DFT results

According to ωB97M-V//ωB97X-D3(BJ), gaseous NFBr2 (name: dibromofluoroamine) (remark: not checked against measurements) has an adiabatic ionisation energy of 9.73 eV, a VEA of 1.05 eV and an AEA (highly stretched anion) of 2.39 eV.